Calculations on GePTe₃ (R-3, No. 148) (biaxial ε∥ = +1.5%, (0001) plane) with r²SCAN+D3(BJ) (remark: doubtful: it relaxed to a cell whose proportions differ from the given one's by over 8%) yield a minimum optical phonon frequency ω_min at the Γ point (imaginary modes negative) of 34.55 cm-1.
Calculations on LaIrP (I4₁md, No. 109) with DFT-r2SCAN yield an atomic volume of 20.6 A^3/atom.
With EV93, we obtain for NaRhSe₂ (P-3m1, No. 164) (remark: doubtful) an average ε∞ of 12.37 and a direction-averaged n(0) of 3.517.
With DFT-r2SCAN, we obtain for Ti₃MoIr₂ (Cmmm, No. 65) (biaxial ε∥ = +0.5%, (001) plane) a calculated electronic band gap of 0.00 eV.
With DFT-PBEsol, we obtain for Ni₂Si₃ (P6₃/mmc, No. 194) a minimum optical phonon frequency ω_min at the Γ point (imaginary modes negative) of 101.9 cm-1, a basal-plane ρe-ph at room temperature of 7.799 μΩ-cm, a ρph(300 K) along c of 16.12 μΩ-cm, an electron-phonon coupling constant λ of 0.360 and an electron mean free path at room temperature of 11.64 nm.
Calculations on IrRh2Zn (I4/mmm) with DFT-HSE06 yield a density of states within about 0.2 eV of the Fermi energy of 0.458 states/eV per atom and an average vF of 5.198 10⁵ m/s.
With CHGNet 0.3.0 (machine-learned potential), we obtain for In3AlAs3Sb (Pmm2) (at 1.5 GPa) (remark: doubtful: it relaxed to a cell whose proportions differ from the given one's by over 8%; without LO-TO splitting) a highest phonon wavenumber at q = 0 (without LO–TO splitting) of 266 cm-1.
With r²SCAN+D3(BJ)-ATM, we obtain for TiPt₂S₂Se₄ (P3m1, No. 156) (biaxial ε∥ = -1.5%, (0001) plane) an atomic volume of 21.0 A^3/atom.
Calculations on Ta2W3CN4 (P-6m2) with DFT (LDA) (remark: doubtful: it includes the strain energy of another functional's geometry) yield a ΔHf of -0.74 eV atom⁻¹.
Calculations on Heusler LuCu₂In with DFT (LDA) yield a density of states within about 0.2 eV of the Fermi energy of 0.321 states/eV per atom and an average vF of 7.184 10⁵ m/s.
With DFT-HSE06, we obtain for Mn₂OsAl₃ (P4/mmm, No. 123) (remark: doubtful) a bulk modulus B of 119 GPa.
With rVV10, we obtain for NbMoSeTe₃ (P3m1, No. 156) a minimum optical phonon frequency ω_min at the Γ point (imaginary modes negative) of 20.58 cm-1.
Calculations on cubic ZnO₂ with DFT-HSE06 yield an atomic volume of 9.7 A^3/atom.
With vdW-DF2, we obtain for LaPtIrP₂ (I-4m2, No. 119) an atomic volume of 20.1 A^3/atom.
Calculations on SnPb₅C₄Ge₂ (P1, No. 1) with rev-vdW-DF2 yield a density of states within about 0.4 eV of the Fermi energy of 0.185 states/eV per atom.
With AM05, we obtain for TaNiSi (F-43m, No. 216) (under 20 GPa pressure) a calculated electronic band gap of 0.00 eV.